| Crystal | Space group | Theory | net spin moment [μB per atom] |
|---|---|---|---|
| Li3ZrNbTe2O12 | P1 | r2SCANh | 0.00 |
| PbIn6Hf(BO3)8 | R-3 | r2SCAN meta-GGA | 0.00 |